First-principles data

With AM05, we obtain for tetragonal LiAg2SbSe4 (No. 111) an elastic stiffness constant C13 of 4.86 GPa, an elastic stiffness constant C33 of 20.08 GPa, an elastic stiffness constant C44 of 3.48 GPa, a Poisson's ratio νH in the Hill approximation of 0.325, a polycrystalline longitudinal sound velocity of 1.980 km/s and a shear sound speed (polycrystalline) of 1.009 km/s.
Calculations on trigonal InZnVF6 (No. 149) (ferromagnetic (10-11) planes stacked antiferromagnetically) with hybrid DFT (HSE06) yield a magnetic moment per atom of 0.0 μ_B/atom.